First-principles data

[r²SCAN+rVV10] InSbS3 (Pnma): computed band gap = 1.65 eV
[revTPSS] CoFeMnGe (#131): density = 9.01 g/cm³, states at Fermi level = 0.45 per eV per atom
[r²SCAN+rVV10] Si3O6At (#12): formation energy = -2.69 eV per atom
[strained cells' levels (r²SCAN, without spin-orbit coupling)] KLi4Mg2Bi2Sb (R3m), temperature: 600, bands: hse06, carriers: electrons, doping: 19: electrons' deformation potential = 1.8 eV
[r²SCAN with independent particles and HSE06's gap] sillenite Bi12GeO20: Abbe number = 19.3, spread of the onset of absorption between polarisations = 0.00 eV, electronic permittivity by independent particles = 5.28, limiting solar efficiency of a film 500 nm thick = 0.0 %, absorption coefficient at 589 nm = 0.00 per μm
[HSE06+D3] AlInHgSe4 (#82): volume = 26.3 Å³ per atom
[r2SCAN] La2BaGeTe2 (#164), (01-11) facet: surface energy = 0.60 J/m²
[r²SCAN with independent particles and HSE06's gap] Ga2Se5 (I4/m): spread of the onset of absorption between polarisations = 0.23 eV, electronic permittivity by independent particles = 10.65, limiting solar efficiency of a film 500 nm thick = 15.0 %, absorption coefficient at 589 nm = 0.00 per μm
[r²SCAN+D4] TaY2C2 (#164): bulk modulus = 114 GPa
[r²SCAN+rVV10] TiGeTe (#129): density = 6.62 g/cm³, energy above competing phases = -2 meV/atom, cohesive energy = 4.47 eV/atom, states at Fermi level = 0.25 per eV per atom
[r2SCAN] lithium zirconium nitride (#164): magnetic moment = 0.00 μB per atom
[an optimally tuned hybrid (PBE-based)] Ir4In3Sb3Te6 (#146): tuned share of exact exchange at short range = 8.9 %, spread of the Wannier function that it's tuned on = 2.21 Å²
[r²SCANh] VCuCs2O5 (#11): magnetic moment = 0.00 μB per atom
[G0W0 with the Wannier-Mott model (from r²SCAN)] zincblende beryllium selenide (#216) (remark: with the binding by the Wannier-Mott model): energy of the lowest direct exciton by G0W0 and the Bethe-Salpeter equation = 5.99 eV
[perturbation theory (r²SCAN)] Ag3Sn5P6 (I-43m), temperature: 600, bands: hse06, carriers: holes, doping: 19: electronic permittivity, as AMSET was given it = 15.8
[r²SCAN+rVV10] CsRb3(SeH)2I2 (R-3m): computed band gap = 3.49 eV
[an independent-particle absorption spectrum (r²SCAN+rVV10, shifted to HSE06's gap)] Li2MgSi4Se2S2 (P-3m1): computed height of the onset of absorption above the band gap = 0.39 eV, birefringence at 589 nm = 0.028, refractive index at 589 nm = 2.89
[r2SCAN] Sn3InCu4Mg4 (#215): magnetic moment = 0.00 μB per atom
[r2SCAN] MoHS (#6): volume = 15.4 Å³ per atom
[HSE06] Ga8Te7Se5 (Pm): computed least direct gap = 1.93 eV
[r2SCAN] MoGaO2 (#13): density = 7.13 g/cm³, energy above competing phases = 270 meV/atom, cohesive energy = 4.98 eV/atom, states at Fermi level = 0.19 per eV per atom
[PBEsol, with HSE06's band energies] boron nitride (#187), carriers: holes: acoustic phonons' share of the holes' resistance, to the nearest 5% = 10 %, holes' density-of-states mass on HSE06's bands = 6.02 mₑ
[r²SCAN+rVV10] Be2GeTe3 (#160): shear modulus = 36 GPa, Young's modulus = 89 GPa
[HSE06] KN3H (#1): computed least direct gap = 3.63 eV, density = 1.55 g/cm³